First-principles data

HSE06 run on disilicon dinitride oxide (#36), substitutional Gd impurity at the Si site (Gd_Si) (remark: the host's gap may be too narrow; not checked against measurements; 4f levels left out) finished: transition level ε(0/+3) measured from the VBM = 0.73 eV, transition level ε(0/+3) measured down from the CBM = 5.87 eV, transition level ε(−1/0) measured from the VBM = 1.07 eV, transition level ε(−1/0) measured down from the CBM = 5.52 eV
G0W0@r2SCAN + r2SCAN relaxation energies run on β-silicon nitride, substitutional Re impurity at the Si site (Re_Si) (remark: spin-orbit coupling matters here, and is left out; less sure for a partly filled d or f shell; the host's gap may be too narrow; not converged with the cell's size; not checked against measurements) finished: transition level ε(−1/0) measured from the VBM = 3.90 eV
DD-r2SCAN run on bixbyite indium(III) oxide, substitutional Na impurity at the In site (Na_In), in its lowest form at each charge (remark: its two charges lie on unlike sites or axes; not checked against measurements) finished: transition level ε(−2/0) measured from the VBM = 1.92 eV, pressure dependence of the (0/-2) level above EV, d(ET − EV)/dP = 10 meV/GPa, shift per unit pressure of the (0/-2) trap depth measured from the conduction band edge, EC − ET = 26 meV/GPa
rev-vdW-DF2 run on extra Ti atom on the Se side of free-standing Janus monolayer MoSSe in the 2H phase (remark: such values missed their lab check) finished: transition level ε(+1/+2) measured from the VBM = -0.27 eV, transition level ε(+1/+2) measured down from the CBM = 1.88 eV, Fermi-level position of the +2/+1 charge-state transition, with the vacuum level as zero = -6.13 eV
DD-r2SCAN run on α-quartz SiO2 (P3221), Nb on Si's site, net spin 1 μB at charge 0 and 2 μB at charge -1 finished: transition level ε(−1/0) measured from the VBM = 8.25 eV, transition level ε(−1/0) measured down from the CBM = 2.33 eV
r2SCAN run on m-hafnia, substitutional C impurity at the O site (C_O), on the O site with 4 Hf neighbours at a mean 2.20 Å, net spin 1 μB at charge +1 and 0 μB at charge 0, in a metastable form at charge +1 (remark: one charge is never the lowest (negative U); the spin is unsure; this method missed its lab check) finished: transition level ε(0/+1) measured from the VBM = 2.09 eV, transition level ε(0/+1) measured down from the CBM = 2.50 eV
HSE06 run on aluminum nitride, substitutional W impurity at the Al site (W_Al), in its lowest form at each charge (remark: not checked against measurements) finished: transition level ε(+1/+2) measured from the VBM = 2.25 eV, pressure dependence of the (+2/+1) level above EV, d(ET − EV)/dP = -1 meV/GPa, shift per unit pressure of the (+2/+1) trap depth measured from the conduction band edge, EC − ET = 45 meV/GPa
DD-RSH-CAM run on C-type scandia, substitutional Ge impurity at the Sc site (Ge_Sc), on the 8a site with 6 O neighbours at a mean 2.12 Å (remark: the host's gap may be too wide; this method missed its lab check) finished: transition level ε(−1/+1) measured from the VBM = 5.21 eV, transition level ε(−1/+1) measured down from the CBM = 2.06 eV
r2SCAN+rVV10+SOC run on Mo on S's site in free-standing monolayer MoS2 (2H) under 4% biaxial tension (remark: such values missed their lab check) finished: transition level ε(0/+1) measured from the VBM = -0.26 eV, transition level ε(0/+1) measured down from the CBM = 1.14 eV, Fermi-level position of the +1/0 charge-state transition, with the vacuum level as zero = -6.16 eV, transition level ε(−1/0) measured from the VBM = 0.90 eV, transition level ε(−1/0) measured down from the CBM = -0.03 eV, Fermi-level position of the 0/-1 charge-state transition, with the vacuum level as zero = -5.00 eV
r2SCAN run on O interstitial in amorphous In-Ga-Zn-O (In:Ga:Zn = 1:3:6), at a site where it rests at charge 0 as a peroxide ion, with O bonded to Ga at 1.88 Å, Zn at 2.04 Å, and O bonded to Ga at 1.99 Å, Zn at 2.00 Å (remark: a learned potential made the glass; not checked against measurements, and a related check on crystals missed; one site in one model) finished: transition level ε(−2/0) measured from the VBM = 0.54 eV
DD-PBE0 on r2SCAN geometries run on amorphous SiO2 with one added V atom, mean over cells' lowest sites (remark: not checked against measurements; a learned potential made the glass) finished: transition level ε(+2/+3) measured from the VBM = 2.12 eV, transition level ε(+1/+2) measured from the VBM = 6.06 eV, transition level ε(0/+1) measured from the VBM = 6.86 eV
G0W0@r2SCAN + r2SCAN relaxation energies run on gallium phosphide, Mo at an interstitial site (Mo_i) (remark: a lower state may be missing; less sure for a partly filled d or f shell; not converged with the cell's size; not checked against measurements) finished: transition level ε(0/+1) measured from the VBM = 1.07 eV
dielectric-dependent range-separated hybrid r2SCAN run on single hydrogen atom adsorbed on a suspended GaSe monolayer (remark: the same atoms are lower as another defect; one charge is never the lowest in HSE06 (negative U); such values missed their lab check) finished: transition level ε(0/+1) measured from the VBM = 2.25 eV, transition level ε(0/+1) measured down from the CBM = 1.49 eV, Fermi-level position of the +1/0 charge-state transition, with the vacuum level as zero = -4.55 eV, transition level ε(−1/0) measured from the VBM = 2.24 eV, transition level ε(−1/0) measured down from the CBM = 1.50 eV, Fermi-level position of the 0/-1 charge-state transition, with the vacuum level as zero = -4.56 eV
DD-RSH-CAM run on 2H-molybdenum diselenide (#194), substitutional La impurity at the Mo site (La_Mo) (remark: the carriers may be the host's own; less sure for a partly filled d or f shell; this method missed its lab check) finished: transition level ε(−2/−1) measured from the VBM = 0.77 eV, transition level ε(−2/−1) measured down from the CBM = 0.62 eV
DD-RSH-CAM run on ordered In0.75Al0.25As (#215), substitutional B impurity at the As site (B_As), an ordered alloy (remark: spin-orbit coupling matters here, and is left out) finished: transition level ε(−2/−1) measured from the VBM = 0.50 eV, transition level ε(−2/−1) measured down from the CBM = 0.65 eV
dielectric-dependent range-separated hybrid r2SCAN run on N_Mo defect in a free-standing MoSi2N4 monolayer (remark: such values missed their lab check) finished: transition level ε(0/+1) measured from the VBM = 0.58 eV, transition level ε(0/+1) measured down from the CBM = 2.27 eV, Fermi-level position of the +1/0 charge-state transition, with the vacuum level as zero = -5.45 eV, transition level ε(−1/0) measured from the VBM = 1.61 eV, transition level ε(−1/0) measured down from the CBM = 1.24 eV, Fermi-level position of the 0/-1 charge-state transition, with the vacuum level as zero = -4.42 eV
r2SCAN+rVV10 with HSE06 band edges + a hydrogenic model with r2SCAN's band mass run on zinc-blende InAs (F-43m), Si on As's site (remark: spin-orbit coupling matters here, and is left out; this method missed its lab check) finished: transition level ε(−1/0) measured from the VBM = 0.02 eV, transition level ε(−1/0) measured down from the CBM = 0.40 eV [observed: InAs (F-43m): defect level above the valence band 20 meV (for Si, acceptor, As site); InAs (zincblende, F-43m): defect level above the valence band 0.02 eV (for Si, shallow acceptor)]
DD-RSH-CAM run on ordered Hf0.5Zr0.5O2 (#2), substitutional Ta impurity at the Zr site (Ta_Zr), an ordered alloy (remark: spin-orbit coupling matters here, and is left out; less sure for a partly filled d or f shell; this method missed its lab check) finished: transition level ε(0/+1) measured from the VBM = 5.24 eV, transition level ε(0/+1) measured down from the CBM = 1.28 eV, transition level ε(−1/0) measured from the VBM = 5.81 eV, transition level ε(−1/0) measured down from the CBM = 0.70 eV
r2SCAN+rVV10 with HSE06 band edges run on GeAsSe (Pnna), interstitial C (remark: a lower state may be missing) finished: transition level ε(0/+1) measured from the VBM = 0.92 eV, transition level ε(0/+1) measured down from the CBM = 1.35 eV
DD-RSH-CAM run on GaAl7N8 (Cm), interstitial Cl, an ordered alloy (remark: a lower state may be missing; this method missed its lab check) finished: transition level ε(−1/+1) measured from the VBM = 3.77 eV, transition level ε(−1/+1) measured down from the CBM = 2.22 eV
r2SCAN+rVV10+SOC run on an adatom of Bi on free-standing monolayer 1T-SnS2 (remark: a shallow level, mostly set by the cell's size; depends on the cell's size; such values missed their lab check) finished: transition level ε(0/+1) measured from the VBM = 1.53 eV, transition level ε(0/+1) measured down from the CBM = 0.43 eV, Fermi-level position of the +1/0 charge-state transition, with the vacuum level as zero = -5.58 eV
G0W0@r2SCAN + r2SCAN+rVV10 relaxation energies run on γ-indium monoselenide (#160), substitutional F impurity at the Se site (F_Se), on the 3a site with 3 In neighbours at a mean 2.65 Å (remark: not converged with the cell's size; not checked against measurements) finished: transition level ε(−1/+1) measured from the VBM = 1.02 eV
rev-vdW-DF2 run on Sn on Mo's site in free-standing monolayer 2H-MoTe2 (remark: such values missed their lab check) finished: transition level ε(0/+1) measured from the VBM = 0.01 eV, transition level ε(0/+1) measured down from the CBM = 1.10 eV, Fermi-level position of the +1/0 charge-state transition, with the vacuum level as zero = -5.07 eV, transition level ε(−1/0) measured from the VBM = 0.60 eV, transition level ε(−1/0) measured down from the CBM = 0.51 eV, Fermi-level position of the 0/-1 charge-state transition, with the vacuum level as zero = -4.48 eV
rev-vdW-DF2 run on F adsorbed on free-standing monolayer 1T-HfSe2 (remark: a shallow level, mostly set by the cell's size; depends on the cell's size; such values missed their lab check) finished: transition level ε(−1/0) measured from the VBM = 0.18 eV, transition level ε(−1/0) measured down from the CBM = 0.39 eV, Fermi-level position of the 0/-1 charge-state transition, with the vacuum level as zero = -5.51 eV